Computed values

## low-density a-InGaZnO4 model with ρ = 5.24 g·cm⁻³, O atom (bonded to 3 In; 3.16 Å from the defect) at interstitial H (charge -1; as H on metal; nearest metals Zn at 1.6 Å, Zn at 2.6 Å, Ga at 2.7 Å, Zn at 3.1 Å and In at 3.1 Å)
LAK on r2SCAN geometries results
remark: such values missed their lab check; a learned potential made the glass; usually not the lowest form at this charge
quadrupole coupling C_Q of ¹⁷O: 4.29 MHz

## alpha-cristobalite SiO2 (101) surface carrying 4.9 × 10¹⁴ single silanols/cm², band of the O-H stretch of weakly hydrogen-bonded OH bonded to Si (one mode per cell) at the reacting site after the step O-H* + GaMe3 → O-GaMe2* + CH4, simulation cell of 1.6 nm²
r2SCAN+rVV10 results
remark: not checked against measurements; the product may have lower forms
infrared intensity (per cell, field normal to the surface): 11 km/mol